Computed values

a-InGaZnO4 obtained at a quenching rate of 3 K ps⁻¹, hydroxyl's O at an O vacancy holding two H (charge +2)
functional: LAK on r2SCAN geometries
remark: such values missed their lab check; a learned potential made the glass; some sites include a lasting rearrangement of the glass
mean absolute nuclear quadrupole coupling constant C_Q of oxygen-17 across 7 sites: 5.74 MHz
smallest absolute ¹⁷O NQCC (C_Q) of 7 oxygen sites: 4.30 MHz
¹⁷O C_Q magnitude (max of 7 sites): 7.09 MHz
¹⁷O C_Q magnitude std. dev. (1σ, 7 sites): 0.85 MHz

amorphous InGaZnO_x (In/Ga/Zn molar ratio 2/1/3), O atom (of those within 4 Å) whose 1s level changes most at an O vacancy holding one H (charge -1; with two electrons trapped on metals)
functional: LAK on r2SCAN geometries
remark: such values missed their lab check; a learned potential made the glass; some sites may ionize in a larger cell; some sites include a lasting rearrangement of the glass; most sites are probably less stable than at charge +1
mean absolute nuclear quadrupole coupling constant C_Q of oxygen-17 across 6 sites: 3.34 MHz
smallest absolute ¹⁷O NQCC (C_Q) of 6 oxygen sites: 2.10 MHz
¹⁷O C_Q magnitude (max of 6 sites): 4.77 MHz
¹⁷O C_Q magnitude std. dev. (1σ, 6 sites): 1.07 MHz

amorphous InGaZnO_x (In/Ga/Zn molar ratio 3/1/2), O atom (of those within 4 Å) whose 1s level changes most at an O vacancy holding one H (charge -1; with two electrons trapped on metals)
functional: HSE06 on r2SCAN geometries
remark: such values missed their lab check; a learned potential made the glass; most sites may ionize in a larger cell; some sites include a lasting rearrangement of the glass; most sites are probably less stable than at charge +1
mean absolute nuclear quadrupole coupling constant C_Q of oxygen-17 across 10 sites: 4.01 MHz
smallest absolute ¹⁷O NQCC (C_Q) of 10 oxygen sites: 1.42 MHz
¹⁷O C_Q magnitude (max of 10 sites): 5.74 MHz
¹⁷O C_Q magnitude std. dev. (1σ, 10 sites): 1.55 MHz

amorphous In-Ga-Zn oxide (In:Ga:Zn = 5:1:3), O atom (of those within 4 Å) whose 1s level changes most at an O vacancy (charge 0)
functional: r2SCAN
remark: such values missed their lab check; a learned potential made the glass; some sites may ionize in a larger cell; some sites aren't minima in HSE06
mean absolute nuclear quadrupole coupling constant C_Q of oxygen-17 across 15 sites: 3.96 MHz
smallest absolute ¹⁷O NQCC (C_Q) of 15 oxygen sites: 1.86 MHz
¹⁷O C_Q magnitude (max of 15 sites): 6.33 MHz
¹⁷O C_Q magnitude std. dev. (1σ, 15 sites): 1.19 MHz

amorphous InGaZnO_x (In/Ga/Zn molar ratio 2/1/1), hydroxyl's O at interstitial H (charge -1; with two electrons trapped on metals)
functional: r2SCAN
remark: such values missed their lab check; a learned potential made the glass; most sites may ionize in a larger cell; some sites aren't minima in HSE06; most sites include a lasting rearrangement of the glass; most sites are probably less stable than at charge +1
mean absolute nuclear quadrupole coupling constant C_Q of oxygen-17 across 27 sites: 5.27 MHz
smallest absolute ¹⁷O NQCC (C_Q) of 27 oxygen sites: 2.08 MHz
¹⁷O C_Q magnitude (max of 27 sites): 7.01 MHz
¹⁷O C_Q magnitude std. dev. (1σ, 27 sites): 1.13 MHz
average absolute ¹⁷O quadrupole coupling constant C_Q for the 5 sites where O is bonded to 2 In and 1 Zn: 5.60 MHz
size of the quadrupole coupling C_Q of ¹⁷O (mean over the 6 sites where it's bonded to 3 In): 5.04 MHz

amorphous In-Zn mixed oxide with a molar In-to-Zn ratio of 1:3, O atom (of those within 4 Å) whose 1s level changes most at an O vacancy (charge 0)
functional: r2SCAN
remark: such values missed their lab check; a learned potential made the glass; most sites may ionize in a larger cell; some sites aren't minima in HSE06; some sites include a lasting rearrangement of the glass
mean absolute nuclear quadrupole coupling constant C_Q of oxygen-17 across 16 sites: 2.50 MHz
smallest absolute ¹⁷O NQCC (C_Q) of 16 oxygen sites: 0.86 MHz
¹⁷O C_Q magnitude (max of 16 sites): 4.23 MHz
¹⁷O C_Q magnitude std. dev. (1σ, 16 sites): 0.80 MHz
average absolute ¹⁷O quadrupole coupling constant C_Q for the 3 sites where O is bonded to 3 In and 1 Zn: 2.47 MHz
average absolute ¹⁷O quadrupole coupling constant C_Q for the 8 sites where O is bonded to 1 In and 3 Zn: 2.37 MHz

amorphous InGaZnO_x (In/Ga/Zn molar ratio 1/3/2), hydroxyl's O at interstitial H (charge +1)
functional: LAK on r2SCAN geometries
remark: such values missed their lab check; a learned potential made the glass
mean absolute nuclear quadrupole coupling constant C_Q of oxygen-17 across 21 sites: 5.83 MHz
smallest absolute ¹⁷O NQCC (C_Q) of 21 oxygen sites: 3.07 MHz
¹⁷O C_Q magnitude (max of 21 sites): 7.11 MHz
¹⁷O C_Q magnitude std. dev. (1σ, 21 sites): 1.14 MHz
average absolute ¹⁷O quadrupole coupling constant C_Q for the 4 sites where O is bonded to 1 In and 1 Ga: 6.00 MHz
size of the quadrupole coupling C_Q of ¹⁷O (mean over the 3 sites where it's bonded to 1 In, 1 Ga and 1 Zn): 5.99 MHz

amorphous Ga-Zn mixed oxide with a molar Ga-to-Zn ratio of 1:1, O atom (of those within 4 Å) whose 1s level changes most at an O vacancy (charge +2)
functional: HSE06 on r2SCAN geometries
remark: such values missed their lab check; a learned potential made the glass; some sites include a lasting rearrangement of the glass
mean absolute nuclear quadrupole coupling constant C_Q of oxygen-17 across 8 sites: 4.89 MHz
smallest absolute ¹⁷O NQCC (C_Q) of 8 oxygen sites: 1.81 MHz
¹⁷O C_Q magnitude (max of 8 sites): 6.87 MHz
¹⁷O C_Q magnitude std. dev. (1σ, 8 sites): 1.94 MHz

amorphous In-Ga mixed oxide with a molar In-to-Ga ratio of 1:2, hydroxyl's O at interstitial H (charge +1)
functional: r2SCAN
remark: such values missed their lab check; a learned potential made the glass; some sites include a lasting rearrangement of the glass
mean absolute nuclear quadrupole coupling constant C_Q of oxygen-17 across 8 sites: 5.47 MHz
smallest absolute ¹⁷O NQCC (C_Q) of 8 oxygen sites: 4.17 MHz
¹⁷O C_Q magnitude (max of 8 sites): 6.59 MHz
¹⁷O C_Q magnitude std. dev. (1σ, 8 sites): 0.91 MHz

amorphous Ga-Zn mixed oxide with a molar Ga-to-Zn ratio of 5:1, O atom (of those within 4 Å) whose 1s level changes most at an O vacancy holding one H (charge +1)
functional: LAK on r2SCAN geometries
remark: such values missed their lab check; a learned potential made the glass; some sites include a lasting rearrangement of the glass
mean absolute nuclear quadrupole coupling constant C_Q of oxygen-17 across 6 sites: 4.68 MHz
smallest absolute ¹⁷O NQCC (C_Q) of 6 oxygen sites: 3.54 MHz
¹⁷O C_Q magnitude (max of 6 sites): 5.57 MHz
¹⁷O C_Q magnitude std. dev. (1σ, 6 sites): 0.68 MHz

amorphous InGaZnO_x (In/Ga/Zn molar ratio 1/1/4), O atom (of those within 4 Å) whose 1s level changes most at an O vacancy holding one H (charge +1)
functional: HSE06 on r2SCAN geometries
remark: such values missed their lab check; a learned potential made the glass; some sites include a lasting rearrangement of the glass
mean absolute nuclear quadrupole coupling constant C_Q of oxygen-17 across 12 sites: 3.04 MHz
smallest absolute ¹⁷O NQCC (C_Q) of 12 oxygen sites: 1.09 MHz
¹⁷O C_Q magnitude (max of 12 sites): 5.79 MHz
¹⁷O C_Q magnitude std. dev. (1σ, 12 sites): 1.47 MHz
average absolute ¹⁷O quadrupole coupling constant C_Q for the 3 sites where O is bonded to 1 Ga and 3 Zn: 3.18 MHz
average absolute ¹⁷O quadrupole coupling constant C_Q for the 3 sites where O is bonded to 2 In and 2 Zn: 2.52 MHz

amorphous In-Ga mixed oxide with a molar In-to-Ga ratio of 1:1, hydroxyl's O at interstitial H (charge -1; with two electrons trapped on metals)
functional: LAK on r2SCAN geometries
remark: such values missed their lab check; a learned potential made the glass; some sites may ionize in a larger cell; some sites aren't minima in HSE06; most sites include a lasting rearrangement of the glass; most sites are probably less stable than at charge +1
mean absolute nuclear quadrupole coupling constant C_Q of oxygen-17 across 16 sites: 5.33 MHz
smallest absolute ¹⁷O NQCC (C_Q) of 16 oxygen sites: 3.64 MHz
¹⁷O C_Q magnitude (max of 16 sites): 7.11 MHz
¹⁷O C_Q magnitude std. dev. (1σ, 16 sites): 0.86 MHz
average absolute ¹⁷O quadrupole coupling constant C_Q for the 3 sites where O is bonded to 2 In and 1 Ga: 4.71 MHz
size of the quadrupole coupling C_Q of ¹⁷O (mean over the 4 sites where it's bonded to 3 In): 5.81 MHz

amorphous In-Ga oxide (In:Ga = 1:5), O atom (of those within 4 Å) whose 1s level changes most at an O vacancy (charge +2)
functional: LAK on r2SCAN geometries
remark: such values missed their lab check; a learned potential made the glass; some sites aren't minima in HSE06; some sites include a lasting rearrangement of the glass
mean absolute nuclear quadrupole coupling constant C_Q of oxygen-17 across 8 sites: 4.92 MHz
smallest absolute ¹⁷O NQCC (C_Q) of 8 oxygen sites: 2.82 MHz
¹⁷O C_Q magnitude (max of 8 sites): 6.60 MHz
¹⁷O C_Q magnitude std. dev. (1σ, 8 sites): 1.43 MHz

amorphous InGaZnO_x (In/Ga/Zn molar ratio 10/1/1), O atom (of those within 4 Å) whose 1s level changes most at an O vacancy holding one H (charge -1; with two electrons trapped on metals)
functional: LAK on r2SCAN geometries
remark: such values missed their lab check; a learned potential made the glass; most sites may ionize in a larger cell; some sites include a lasting rearrangement of the glass; most sites are probably less stable than at charge +1
mean absolute nuclear quadrupole coupling constant C_Q of oxygen-17 across 9 sites: 3.56 MHz
smallest absolute ¹⁷O NQCC (C_Q) of 9 oxygen sites: 0.58 MHz
¹⁷O C_Q magnitude (max of 9 sites): 5.76 MHz
¹⁷O C_Q magnitude std. dev. (1σ, 9 sites): 1.56 MHz

amorphous InGaZnO_x (In/Ga/Zn molar ratio 2/2/1), O atom (of those within 4 Å) whose 1s level changes most at interstitial H (charge -1)
functional: HSE06 on r2SCAN geometries
remark: such values missed their lab check; a learned potential made the glass; some sites aren't minima in HSE06; some sites include a lasting rearrangement of the glass; most sites probably have a lower form
mean absolute nuclear quadrupole coupling constant C_Q of oxygen-17 across 32 sites: 4.22 MHz
smallest absolute ¹⁷O NQCC (C_Q) of 32 oxygen sites: 1.47 MHz
¹⁷O C_Q magnitude (max of 32 sites): 6.42 MHz
¹⁷O C_Q magnitude std. dev. (1σ, 32 sites): 1.44 MHz
average absolute ¹⁷O quadrupole coupling constant C_Q for the 3 sites where O is bonded to 2 In and 1 Ga: 5.15 MHz
size of the quadrupole coupling C_Q of ¹⁷O (mean over the 3 sites where it's bonded to 3 In): 5.23 MHz

amorphous In-Zn mixed oxide with a molar In-to-Zn ratio of 1:2, O atom (of those within 4 Å) whose 1s level changes most at interstitial H (charge -1)
functional: HSE06 on r2SCAN geometries
remark: such values missed their lab check; a learned potential made the glass; some sites may ionize in a larger cell; some sites aren't minima in HSE06; some sites include a lasting rearrangement of the glass; most sites probably have a lower form
mean absolute nuclear quadrupole coupling constant C_Q of oxygen-17 across 8 sites: 2.89 MHz
smallest absolute ¹⁷O NQCC (C_Q) of 8 oxygen sites: 1.12 MHz
¹⁷O C_Q magnitude (max of 8 sites): 5.13 MHz
¹⁷O C_Q magnitude std. dev. (1σ, 8 sites): 1.25 MHz

amorphous In-Ga-Zn oxide (In:Ga:Zn = 1:4:1), hydroxyl's O at interstitial H (charge +1)
functional: r2SCAN
remark: such values missed their lab check; a learned potential made the glass; some sites include a lasting rearrangement of the glass
mean absolute nuclear quadrupole coupling constant C_Q of oxygen-17 across 8 sites: 6.17 MHz
smallest absolute ¹⁷O NQCC (C_Q) of 8 oxygen sites: 4.07 MHz
¹⁷O C_Q magnitude (max of 8 sites): 7.33 MHz
¹⁷O C_Q magnitude std. dev. (1σ, 8 sites): 1.05 MHz

a-In2O3, O atom (of those within 4 Å) whose 1s level changes most at an O vacancy holding two H (charge 0)
functional: LAK on r2SCAN geometries
remark: such values missed their lab check; a learned potential made the glass; some sites aren't minima in HSE06; some sites include a lasting rearrangement of the glass
mean absolute nuclear quadrupole coupling constant C_Q of oxygen-17 across 4 sites: 3.48 MHz
smallest absolute ¹⁷O NQCC (C_Q) of 4 oxygen sites: 2.49 MHz
¹⁷O C_Q magnitude (max of 4 sites): 5.12 MHz
¹⁷O C_Q magnitude std. dev. (1σ, 4 sites): 1.15 MHz

amorphous InGaZnO_x (In/Ga/Zn molar ratio 1/2/1), hydroxyl's O at interstitial H (charge -1; with two electrons trapped on metals)
functional: LAK on r2SCAN geometries
remark: such values missed their lab check; a learned potential made the glass; some sites may ionize in a larger cell; most sites include a lasting rearrangement of the glass; most sites are probably less stable than at charge +1
mean absolute nuclear quadrupole coupling constant C_Q of oxygen-17 across 16 sites: 5.86 MHz
smallest absolute ¹⁷O NQCC (C_Q) of 16 oxygen sites: 3.64 MHz
¹⁷O C_Q magnitude (max of 16 sites): 7.56 MHz
¹⁷O C_Q magnitude std. dev. (1σ, 16 sites): 1.13 MHz
average absolute ¹⁷O quadrupole coupling constant C_Q for the 3 sites where O is bonded to 1 Ga and 1 Zn: 6.55 MHz
average absolute ¹⁷O quadrupole coupling constant C_Q for the 5 sites where O is bonded to 1 In and 1 Ga: 5.53 MHz

amorphous In-Zn mixed oxide with a molar In-to-Zn ratio of 2:1, hydroxyl's O at interstitial H (charge +1)
functional: LAK on r2SCAN geometries
remark: such values missed their lab check; a learned potential made the glass; some sites include a lasting rearrangement of the glass
mean absolute nuclear quadrupole coupling constant C_Q of oxygen-17 across 8 sites: 5.22 MHz
smallest absolute ¹⁷O NQCC (C_Q) of 8 oxygen sites: 3.82 MHz
¹⁷O C_Q magnitude (max of 8 sites): 5.85 MHz
¹⁷O C_Q magnitude std. dev. (1σ, 8 sites): 0.73 MHz

amorphous Ga-Zn oxide (Ga:Zn = 1:5), O atom (of those within 4 Å) whose 1s level changes most at an O vacancy (charge 0)
functional: LAK on r2SCAN geometries
remark: such values missed their lab check; a learned potential made the glass
mean absolute nuclear quadrupole coupling constant C_Q of oxygen-17 across 8 sites: 3.31 MHz
smallest absolute ¹⁷O NQCC (C_Q) of 8 oxygen sites: 2.08 MHz
¹⁷O C_Q magnitude (max of 8 sites): 4.13 MHz
¹⁷O C_Q magnitude std. dev. (1σ, 8 sites): 0.63 MHz

amorphous In-Zn mixed oxide with a molar In-to-Zn ratio of 1:5, O atom (of those within 4 Å) whose 1s level changes most at an O vacancy holding one H (charge +1)
functional: HSE06 on r2SCAN geometries
remark: such values missed their lab check; a learned potential made the glass; some sites include a lasting rearrangement of the glass
mean absolute nuclear quadrupole coupling constant C_Q of oxygen-17 across 6 sites: 3.28 MHz
smallest absolute ¹⁷O NQCC (C_Q) of 6 oxygen sites: 1.32 MHz
¹⁷O C_Q magnitude (max of 6 sites): 5.28 MHz
¹⁷O C_Q magnitude std. dev. (1σ, 6 sites): 1.40 MHz

amorphous In-Ga-Zn oxide (In:Ga:Zn = 4:2:3), hydroxyl's O at interstitial H (charge -1; with two electrons trapped on metals)
functional: r2SCAN
remark: such values missed their lab check; a learned potential made the glass; most sites may ionize in a larger cell; some sites include a lasting rearrangement of the glass; most sites are probably less stable than at charge +1
mean absolute nuclear quadrupole coupling constant C_Q of oxygen-17 across 23 sites: 5.30 MHz
smallest absolute ¹⁷O NQCC (C_Q) of 23 oxygen sites: 2.46 MHz
¹⁷O C_Q magnitude (max of 23 sites): 7.10 MHz
¹⁷O C_Q magnitude std. dev. (1σ, 23 sites): 1.03 MHz
average absolute ¹⁷O quadrupole coupling constant C_Q for the 3 sites where O is bonded to 1 Ga and 1 Zn: 5.74 MHz
size of the quadrupole coupling C_Q of ¹⁷O (mean over the 4 sites where it's bonded to 2 In): 5.98 MHz

amorphous Ga-Zn mixed oxide with a molar Ga-to-Zn ratio of 1:2, O atom (of those within 4 Å) whose 1s level changes most at interstitial H (charge -1)
functional: HSE06 on r2SCAN geometries
remark: such values missed their lab check; a learned potential made the glass; some sites include a lasting rearrangement of the glass; most sites probably have a lower form
mean absolute nuclear quadrupole coupling constant C_Q of oxygen-17 across 8 sites: 4.60 MHz
smallest absolute ¹⁷O NQCC (C_Q) of 8 oxygen sites: 1.43 MHz
¹⁷O C_Q magnitude (max of 8 sites): 6.52 MHz
¹⁷O C_Q magnitude std. dev. (1σ, 8 sites): 2.00 MHz